Simulation summary

According to LDA, a two-dimensional (2D) nanosheet of Hf₃Se₂ has a calculated HOMO-LUMO energy gap ΔEHL of 0.000 eV.

At the r2SCAN+D3(BJ) level, a (100)-oriented surface of alpha-Na₂UO₄ (5.7 Å thick) shows a surface formation energy of 0.75 J m⁻².

According to MACE-MPA-0 (machine-learned potential), Ta substituting for Ca (Ta(Ca)) (14-fold site) in Ca₅As₃ (P6₃/mcm, no. 193) (substituted fraction x = 1/20) has a substitutional energy of 3.88 eV.

At the r²SCAN level, a (100)-oriented surface of Mo₂CoB₂ (Immm, no. 71) (9.4 Å thick) shows a workfunction of 4.46 eV.

According to r²SCAN, the (100) surface of Cr2As (P4/nmm) (10.5 Å film) has an electronic density of states near the Fermi level (within about 0.2 eV) of 0.490 states/eV per atom, an electron spin polarization in an energy window around EF of 34.75 % and a largest local spin magnetic moment μ_spin of 3.712 μ_B.

According to HISS, a (110)-oriented surface of MgMnF₄ (C2/c, no. 15) (9.2 Å thick) has a calculated Eg of 6.24 eV.

According to PBEsol, Ni substituting for Pt (Ni(Pt)) (site 1 of 2) in Co₅Pt₂Pd (R3m, no. 160) (12.5% Ni substitution) has an electronic density of states near the Fermi level (within about 0.4 eV) of 1.018 states/eV per atom, an electron spin polarization in an energy window around EF of -62.21 %, a M_tot per cell of 38.58 μ_B and a largest local spin magnetic moment μ_spin of 1.892 μ_B.

At the HSE06 level, a (110)-oriented surface of MgHf₂S₄ (C2/m, no. 12) (10.2 Å thick) shows a calculated Eg of 0.00 eV.

According to PBEsol+DMFT, Au substituting for Ir (site 1 of 2) in Hf2Ir2CoNiAl2 (P-4m2) (1 in 8) has a max. long-lived d moment (PM state) of 0.797 μ_B and a largest equal-time local magnetic moment of any d shell of 1.542 μ_B.

At the PBEsol level, Ba substituting for Sr (Ba(Sr)) in SrZn₄Si₃ (P4/mmm, no. 123) (substituted fraction x = 1/4) shows a substitutional energy of -0.07 eV.

At the PBEsol level, a (001)-oriented surface of CoSi (P2₁/c, no. 14) (9.0 Å thick) shows a workfunction of 4.66 eV. When CoSi (P213) is measured, the work function is 4.87 eV (polycrystal).

According to PBEsol, Mg substituting for Sn in BaAg2GaSn (P4/nmm) (25% Mg) (remark: doubtful) has an electronic density of states near the Fermi level (within about 0.4 eV) of 0.494 states/eV per atom.

At the r2SCAN+D3(BJ) level, neutral antisite Zn on the Sn sublattice (Zn(Sn)) (site 2 of 2) in ordered Cd₁.₅Zn₀.₅SnO₄ (Pm, no. 6) (28-atom host supercell) shows a M_tot per cell of 2 μ_B and a largest local spin magnetic moment μ_spin of 0.299 μ_B.

According to HSE06, CoNi₂Sn₄ (C2/m, no. 12) (remark: doubtful: it includes the strain energy of another functional's geometry) has a ΔEf of -0.10 eV/atom.

At the HSE06 level, the (010) surface of YAlN2 (Pna21) (14.0 Å film) shows an E_vac − E_CBM of 1.45 eV.

According to r²SCAN, a neutral vacancy on the As sublattice (V(As)) in ScPd₇As₂ (I4/mmm, no. 139) (30-atom host supercell) has an electronic density of states near the Fermi level (within about 0.4 eV) of 0.337 states/eV per atom.

According to r²SCAN, TaTi₂Cr₃P₃ (Amm2, no. 38) has a ΔEf of -0.87 eV/atom.

At the r²SCAN level, Sc₃HfO₆ (P2₁/m, no. 11) shows a cell volume per atom of 11.0 Å3/atom.

At the HISS level, a (100)-oriented surface of BeZn₃Te₄ (I-42m, no. 121) (11.9 Å thick) shows a valence band maximum below the vacuum level of 6.25 eV.

According to PET-OMAD-S (machine-learned potential), a (10-10)-oriented surface of Hf₃RhPd₂Al₃ (P-62m, no. 189) (6.2 Å thick) has a surface formation energy of 2.00 J m⁻².

According to r²SCAN, neutral antisite Te on the Sn sublattice (Te(Sn)) (site 1 of 2) in PbSn₃Te₄ (Cmmm, no. 65) (32-atom simulation cell, with respect to the elemental phases) has a formation enthalpy of 1.69 eV.

At the SCAN+rVV10 level, Re substituting for Mg in wurtzite MgTe (P63mc) (1 in 24) (remark: doubtful: it includes the strain energy of another functional's geometry) shows a substitutional energy of 6.04 eV.

According to MACE-MPA-0 (machine-learned potential), the (110) surface of CeSi2 (I41/amd) (10.0 Å film) has a surface formation energy of 1.04 J m⁻².

According to HSE12s, a (010)-oriented surface of CaZnAs (C2/m, no. 12) (8.4 Å thick) has a valence band maximum below the vacuum level of 3.45 eV.